At the MS-PBEl level, a (11-20)-oriented surface of CdSnAsSb (R3m) (thickness t = 8.9 Å) shows a computed band gap of 0.40 eV. According to WC, a (100)-oriented surface of LaPtGe$_3$ (I4mm) (thickness t = 6.7 Å) has a computed band gap of 0.00 eV. According to LDA, YBr3 (R-3) has a computed band gap of 3.63 eV. According to r2SCAN, HfSb$_3$ (Cmcm) has a computed band gap of 0.00 eV. At the PBEsol level, a (110)-oriented surface of Nb$_8$W (I4/mmm) (thickness t = 20.8 Å) shows a computed band gap of 0.00 eV. According to HSEsol, Hf$_2$S$_3$Se (P-3m1) has a computed band gap of 1.44 eV. At the PBEsol level, a film with its surfaces parallel to the (110) planes of NiSe (approx. thickness 9 Å, S instead of the outermost Se) shows a computed band gap of 0.00 eV. According to HSE06, GeBiSbSe4 (Pm) has a computed band gap of 0.40 eV. According to LDA, a film with its surfaces parallel to the (001) planes of Y$_5$InTe$_4$ (≈9-Å-thick layer with the outermost In substituted by Tl, indices in the ordered crystal's lattice basis) has a computed band gap of 0.00 eV. At the r2SCAN level, CdIn$_2$SnAs$_3$P (Cm) shows a computed band gap of 0.21 eV. According to TM, a (001)-oriented surface of Pd$_2$AsSe (P2$_1$/c) (thickness t = 8.5 Å) has a computed band gap of 0.00 eV. At the PBEsol+D3(BJ) level, Au2C3S3 (P-1) shows a computed band gap of 0.00 eV. According to r2SCAN+rVV10, a (110)-oriented surface of Fe$_4$Rh$_5$Zn (P4/mmm) (thickness t = 8.4 Å) has a computed band gap of 0.00 eV. At the HISS level, the (10-10) surface of MgLaPd (P-62m) (19.8 Å film) shows a computed band gap of 0.00 eV. According to PBEsol, a (11-20)-oriented surface of InAl$_3$As$_3$Sb (R3m) (thickness t = 6.3 Å) has a computed band gap of 0.17 eV. According to PBEsol, the (10-11) surface of alpha-B (R-3m) (4.0 Å film) has a computed band gap of 0.17 eV. Experiment gives bulk B (β-rhombohedral, R-3m) a band gap of 1.56 eV.